Within r2SCAN, an In atom (neighbours O at 2.11, 2.19, 2.19, 2.26, 2.29 and 2.35 Å; nearest metal Ga at 3.12 Å; 4.2 Å from the defect) at an O vacancy with one H 3.7 Å away (charge 0; as H on metal; the missing O was bonded to 1 In and 2 Ga; the metals nearest to the vacant site are In at 1.7 Å, Ga at 1.8 Å, In at 2.7 Å, Ga at 2.8 Å and Ga at 3.2 Å) in amorphous In-Ga-Zn oxide (In:Ga:Zn = 1:2:1) (remark: a learned potential made the glass; it may ionize in a larger cell; this form is never the stable one in HSE06) is found to have a s-like net spin within the atom's PAW radius of 0.005 electrons, a p contribution to the atom's net spin in its projector augmented-wave (PAW) sphere of 0.002 electrons and a d-projected spin population within the atomic PAW sphere of 0.000 electrons. Within HSE06 on r2SCAN geometries, an O atom (neighbours Ga at 1.85 Å (which has 4 O), Ga at 1.86 Å (3 O), Zn at 1.99 Å (5 O); 2.97 Å from the defect) at an O vacancy holding one H (charge 0; as H on metal; the missing O was bonded to 1 Ga and 2 Zn; nearest metals Zn at 1.7 Å, Ga at 1.8 Å, Zn at 2.1 Å, Zn at 3.1 Å and Zn at 3.2 Å) in amorphous In-Ga-Zn oxide (In:Ga:Zn = 1:1:4) (remark: a learned potential made the glass; it may ionize in a larger cell; this form is never the stable one in HSE06) is found to have a s-like net spin within the atom's PAW radius of 0.006 electrons and a p contribution to the atom's net spin in its projector augmented-wave (PAW) sphere of 0.039 electrons. A Ga atom (neighbours O at 1.82, 1.83, 1.85 and 1.85 Å; nearest metal Ga at 2.96 Å; 2.15 Å from the defect) at an O vacancy with one H 3.4 Å away (charge 0; as H on metal; the missing O was bonded to 3 Ga; the metals nearest to the vacant site are Ga at 2.2 Å, Ga at 2.4 Å, Ga at 2.6 Å, Ga at 3.1 Å and Ga at 3.3 Å) in amorphous Ga2O3 was studied in LAK on r2SCAN geometries (remark: a learned potential made the glass; this form is never the stable one in HSE06), where its s-like net spin within the atom's PAW radius equals -0.001 electrons, its p contribution to the atom's net spin in its projector augmented-wave (PAW) sphere equals -0.002 electrons and its d-projected spin population within the atomic PAW sphere equals 0.000 electrons. Within HSE06 on r2SCAN geometries, a Ga atom (neighbours O at 1.88, 1.90 and 1.90 Å; nearest metal Ga at 2.66 Å; 1.44 Å from the defect) at an O vacancy with one H 3.0 Å away (charge 0; as a hydroxyl; the missing O was bonded to 1 In and 2 Ga; the metals nearest to the vacant site are Ga at 1.4 Å, In at 1.7 Å, Ga at 1.7 Å, Ga at 3.3 Å and Ga at 3.4 Å) in a-InGaZnO (In:Ga:Zn = 1:4:1) (remark: a learned potential made the glass; it may ionize in a larger cell) is found to have a s-like net spin within the atom's PAW radius of -0.009 electrons, a p contribution to the atom's net spin in its projector augmented-wave (PAW) sphere of 0.017 electrons and a d-projected spin population within the atomic PAW sphere of 0.021 electrons. An O atom (neighbours Zn at 1.96 Å (which has 5 O), In at 2.12 Å (4 O), In at 2.16 Å (5 O), In at 2.36 Å (7 O); 3.14 Å from the defect) at an O vacancy holding one H (charge 0; as H on metal; the missing O was bonded to 2 In and 1 Zn; nearest metals In at 2.0 Å, In at 2.0 Å, Zn at 2.2 Å, Ga at 2.9 Å and Ga at 3.0 Å) in amorphous InGaZnO4 was studied in HSE06 on r2SCAN geometries (remark: a learned potential made the glass; it may ionize in a larger cell; this form is never the stable one in HSE06), where its s-like net spin within the atom's PAW radius equals 0.009 electrons and its p contribution to the atom's net spin in its projector augmented-wave (PAW) sphere equals 0.059 electrons.